- solid Ti2(C4H10Se2)Cl8 (C4H10Se2 has SMILES CC[Se][Se]CC), P3121 molecular crystal, primitive cell of 3 formula units: rev-vdW-DF2 d$_{avg}$(Ti–Cl) 2.327 angstrom, d$_{avg}$(Ti–Se) 2.819 angstrom, shortest nonbonded Cl...Cl distance between molecules 3.28 angstrom, shortest intermolecular Se···Cl distance 3.40 angstrom, shortest intermolecular Cl···H distance 2.82 angstrom